{"formula": "Ni(tmeda)Cl2 + F → Ni(CH3N(CH2)CH2CH2N(CH3)CH3)Cl2 + HF (gas-phase abstraction)", "case": "tmeda: tetramethylethylenediamine", "xc": "transition-state theory with Eckart tunneling on r2SCAN-D4//ωB97X-D3(BJ)", "remark": "not checked against measurements; in ωB97M-V at 300 °C it's limited by collisions, so only an upper bound; spin-contaminated; part of the path wasn't followed, so the barrier may be higher; overstated, as the saddle lies below the reactants", "log10 k at 100 °C (high-pressure limit, k in cm³ molecule⁻¹ s⁻¹)": -9.3, "log10 k at 200 °C (high-pressure limit, k in cm³ molecule⁻¹ s⁻¹)": -9.2, "log10 k at 300 °C (high-pressure limit, k in cm³ molecule⁻¹ s⁻¹)": -9.2, "log10 k at 400 °C (high-pressure limit, k in cm³ molecule⁻¹ s⁻¹)": -9.2}